Ti₃Se₄Te₂ (P3̄m1, no. 164), substitutional arsenic impurity at the tellurium site (AsTe), 1 in every 8 substituted by r2SCAN+rVV10 → near-Fermi-level density of states (DOS, window half-width ≈ 0.4 eV) 0.346 states/eV per atom
Hf₃CN₂ (I4/mmm, no. 139), (110) face, d_slab = 11.4 Å by PBE → surface energy γ 1.6 J m-2
orthorhombic NiGe (Pnma), (010) surface, 7.0 Å film by AM05 → workfunction 4.5 eV
ordered Zr₀.₅Ti₀.₅C (R3̄m, no. 166), substitutional hafnium impurity at the zirconium site (HfZr), 1 in every 7 substituted by PBE → substitution energy E_sub -0.2 eV
Ge₂Si₅ (P1, no. 1), neutral silicon vacancy defect (VSi) (site 4 of 10), Ge-rich limit, 28-atom supercell by LDA (remark: doubtful: it includes the strain energy of another functional's geometry) → defect formation energy 3.0 eV
TiCoSi (P6̄2m, no. 189), (101̄0) face, d_slab = 15.5 Å by PBEsol → mean nearest-neighbor separation 2.385 angstrom, separation of the film's two opposite outermost atomic planes 14.39 angstrom, shortest interatomic distance d_min 2.267 angstrom
GeSi3 (Pmn21), neutral Ge vacancy, 32-atom cell by PBEsol → average nearest-neighbor outward relaxation at the defect site -0.372 angstrom, maximum host-atom displacement 0.540 angstrom
ordered PdGe₀.₅Si₀.₅ (Pmc2₁, no. 26), substitutional zinc impurity at the silicon site (ZnSi), 1 in every 8 substituted by PBE → substitution energy E_sub -0.2 eV